Calculated properties

compound; case; theory; N-O bond length (bond that breaks during the reaction) [Å]; Mayer bond order of the N–O bond broken in the reaction; Ru–O distance (bond formed in the reaction) [Å]; Ru–O Mayer BO (bond made in the reaction)
reactant complex of the gas-phase oxygen transfer Ru(cymene) + N2O → RuO(cymene) + N2; "triplet; cymene: p-cymene"; ωB97X-D3(BJ); 1.34; 1.09; 2.08; 0.49